DFT results

We ran r²SCAN+rVV10 on the reaction Si-O + HF → Si-F + H-O of one molecule with one Si-O bond in CaMgSi2O6 in the amorphous state (at one 1.62 Å bond between the attacked Si (bonded to 4 O) and the leaving O (bonded to 1 Si and 2 Mg, at 110° and 120° to the bond), selected for its low transition state) (remark: not checked against measurements; a learned potential made the glass; other bonds change too; the search is unsure in glasses with a metal) and found that its energy of the molecule beside the bond before it reacts (relative to the free gas and the empty glass) is -0.58 eV.
We ran PBE0-D3(BJ) on r²SCAN+rVV10 geometries on the reaction Si-Si + CH3OH → Si-OCH3 + H-Si of one molecule with one Si-Si bond in a-Si:H with 10 at.% H (H12Si108 model) (one typical bond, r = 2.36 Å, CN = 4 for the attacked Si and 4 for the leaving Si, all neighbors Si, leaving-atom angles to the bond 88°/102°/111°) (remark: not checked against measurements; a learned potential made the glass; some cells of the glass have a lower form) and found that its energy of the molecule beside the bond before it reacts (relative to the free gas and the empty glass) is -0.12 eV.
We ran rev-vdW-DF2 on r²SCAN+rVV10 geometries on the reaction Al-O + H2 → Al-H + H-O of one molecule with one Al-O bond in HfAl2O5 in the amorphous state (one bond selected for low product energy, r = 1.73 Å, CN(attacked Al) = 4 O, CN(leaving O) = 3 Al, angles to the bond at the leaving atom 116° and 125°) (remark: not checked against measurements; a learned potential made the glass; the search is unsure in glasses with a metal) and found that its energy of the molecule beside the bond before it reacts (relative to the free gas and the empty glass) is 0.57 eV.
When the reaction Si-C + H2 → Si-H + H-C of one molecule with one Si-C bond in hydrogenated amorphous silicon carbon nitride (SiCN:H) with 21 at.% H (model composition Si46N32C26H28) (at a typical Si–C linkage of 1.91 Å, target Si bonded to 2 N and 2 C, leaving C to 1 H and 3 Si, with Si–C–X angles of 97°, 112° and 127°) is calculated with r²SCAN+rVV10 (remark: not checked against measurements; the glass is a bond-switching model; this glass's gap and easiest reactions may be those of defects), the energy of the molecule beside the bond before it reacts (relative to the free gas and the empty glass) is -0.06 eV.
We ran r²SCAN on r²SCAN+rVV10 geometries on the reaction P=O + HCl → P(Cl)-OH of one molecule with one P=O bond in amorphous Si28B6P4O75 (BPSG, 3 B : 2 P : 14 Si) (at a 1.45 Å P=O bond chosen for low transition-state and product energies, attacked P: 4 O, double-bond O: 1 P) (remark: not checked against measurements; the glass is a bond-switching model) and found that its energy of the molecule beside the bond before it reacts (relative to the free gas and the empty glass) is -0.33 eV.
We ran r²SCAN+rVV10 on the reaction P-O + CH3OH → P-OCH3 + H-O of one molecule with one P-O bond in PSG with a cation fraction P/(P + Si) of 1/9 (model Si32P4O74) (site selected as typical, P–O distance 1.58 Å, first shell of 4 O for the attacked P and 2 P for the leaving O, P–O–P = 132°) (remark: not checked against measurements; the glass is a bond-switching model) and found that its energy of the molecule beside the bond before it reacts (relative to the free gas and the empty glass) is -0.38 eV.
We ran rev-vdW-DF2 on r²SCAN+rVV10 geometries on the reaction Ge-Se + HF → Ge-F + H-Se of one molecule with one Ge-Se bond in GeSe2 in the amorphous state (site selected as typical, Ge–Se distance 2.41 Å, first shell of 4 Se for the attacked Ge and 2 Ge for the leaving Se, Ge–Se–Ge = 103°) (remark: not checked against measurements; a learned potential made the glass; includes a lasting rearrangement of the glass) and found that its energy of the molecule beside the bond before it reacts (relative to the free gas and the empty glass) is -0.25 eV.
We ran r²SCAN on r²SCAN+rVV10 geometries on the reaction Si-O + H2 → Si-H + H-O of one molecule with one Si-O bond in non-crystalline SiOₓ of composition x = 1.5 (Si44O66 cell) (one site chosen for a low TS energy: bond length 1.66 Å, Si under attack bound to 2 O and 2 Si, departing O bound to 2 Si, ∠Si–O–Si = 147°) (remark: not checked against measurements; the glass is a bond-switching model) and found that its energy of the molecule beside the bond before it reacts (relative to the free gas and the empty glass) is -0.05 eV.
When the reaction Si-O + H2 → Si-H + H-O of one molecule with one Si-O bond in amorphous SiO2 structure of typical density obtained via bond-switching moves (attack on the Si of an SiO4 unit at one 1.62 Å bond chosen for a low saddle point, leaving O shared by 2 Si with a bridging angle of 122°) is calculated with r²SCAN+rVV10 (remark: not checked against measurements; the glass is a bond-switching model), the energy of the molecule beside the bond before it reacts (relative to the free gas and the empty glass) is -0.12 eV.
We ran r²SCAN+rVV10 on the reaction Al-O + H2 → Al-H + H-O of one molecule with one Al-O bond in LaAlO3 in the amorphous state (at one typical 1.81 Å bond of the attacked AlO5 unit, leaving O shared by 2 Al and 1 La, its other bonds at 114° and 125° to this one) (remark: not checked against measurements; a learned potential made the glass; other bonds change too; the search is unsure in glasses with a metal) and found that its energy of the molecule beside the bond before it reacts (relative to the free gas and the empty glass) is 0.90 eV.
When the reaction Si-C + CH3OH → Si-OCH3 + H-C of one molecule with one Si-C bond in hydrogenated a-SiC containing 42 atom % H (Si40C44H60 supercell) (at one 1.88 Å bond chosen for a low-lying TS, where the attacked Si has 4 C neighbors and the leaving C has 4 Si, at 85°, 119° and 137° to the bond) is calculated with r²SCAN+rVV10 (remark: not checked against measurements; the glass is a bond-switching model), the energy of the molecule beside the bond before it reacts (relative to the free gas and the empty glass) is -0.28 eV.
When the reaction In-O + H2S → In-SH + H-O of one molecule with one In-O bond in InGaZnO4 in the amorphous state (one 2.09 Å bond, chosen for its low-lying saddle point, between the attacked In (bonded to 5 O) and the leaving O (bonded to 1 Zn and 2 In, at 93° and 132° to the bond)) is calculated with PBE0-D3(BJ) on r²SCAN+rVV10 geometries (remark: not checked against measurements; a learned potential made the glass; other bonds change too; the search is unsure in glasses with a metal; includes a lasting rearrangement of the glass), the energy of the molecule beside the bond before it reacts (relative to the free gas and the empty glass) is 1.00 eV.
When the reaction Si-N + H2 → Si-H + H-N of one molecule with one Si-N bond in Si4O5N2 in the amorphous state (at a 1.84 Å bond chosen for low transition-state and product energies, attacked Si: 3 O + 1 N, leaving N: 3 Si at 110° and 142° to the bond) is calculated with r²SCAN+rVV10 (remark: not checked against measurements; a learned potential made the glass), the energy of the molecule beside the bond before it reacts (relative to the free gas and the empty glass) is 0.31 eV.
When the reaction Si-CH3 + H2S → Si-SH + CH4 of one molecule with one Si-CH3 bond in Si30C10O55H30 model of organosilicate glass (SiCOH) with a methyl-to-silicon ratio of 1:3 (for one 1.84 Å Si–C bond selected for low product energy, attacked Si coordinated by 3 O and 1 C, leaving C by 3 H and 1 Si, at 110°, 111° and 112° to the breaking bond) is calculated with PBE0-D3(BJ) on r²SCAN+rVV10 geometries (remark: not checked against measurements; the glass is a bond-switching model), the energy of the molecule beside the bond before it reacts (relative to the free gas and the empty glass) is -0.48 eV.
We ran r²SCAN on r²SCAN+rVV10 geometries on the reaction Si-CH3 + H2S → Si-SH + CH4 of one molecule with one Si-CH3 bond in low-k organosilicate glass (SiCOH) with a 1:1 CH3:Si ratio (Si22C22O33H66 supercell) (one site picked for a low-lying TS, d(Si–C) = 1.84 Å, attacked Si bound to 3 O + 1 C, leaving C to 3 H + 1 Si, ∠Si–C–X = 111°, 111°, 112°) (remark: not checked against measurements; the glass is a bond-switching model) and found that its energy of the molecule beside the bond before it reacts (relative to the free gas and the empty glass) is -0.18 eV.
We ran r²SCAN on r²SCAN+rVV10 geometries on the reaction W-O + H2S → W-SH + H-O of one molecule with one W-O bond in amorphous WO3 (at one 1.94 Å bond picked for a low transition state, with the attacked W bonded to 5 O, and the leaving O to 2 W at an angle of 105° to the bond) (remark: not checked against measurements; a learned potential made the glass; other bonds change too; its cells are open ones, with large voids; the search is unsure in glasses with a metal; counted from a lower form of the glass) and found that its energy of the molecule beside the bond before it reacts (relative to the free gas and the empty glass) is -0.66 eV.